compound & system & theory & result \\
\hline
aqueous [Co(C3H3O4)(H2O)5]⁺ & octahedral, quartet, ligand bound by 1 carboxyl O, protonated at carboxyl O; ligand, in any protonation state: malonate & ωB97M-V/SMD//B3LYP-D4 with no outer waters & Wiberg bond order from Co to the ligand's carboxyl O 0.18; lowest Wiberg bond order from Co to water 0.15; highest Wiberg bond order from Co to water 0.17 \\
uncharged aqueous species [Co(C$_{4}$H$_{5}$NO$_{4}$)(H$_{2}$O)$_{3}$] & octahedral, quartet, ligand bound by 1 amine N and 2 carboxyl O; ligand, in any protonation state: iminodiacetate & ωB97M-V/SMD//B3LYP-D4 with no outer waters & Wiberg bond order from Co to the ligand's carboxyl O 0.20; Wiberg bond order from Co to the ligand's amine N 0.19; lowest Wiberg bond order from Co to water 0.14; highest Wiberg bond order from Co to water 0.15 \\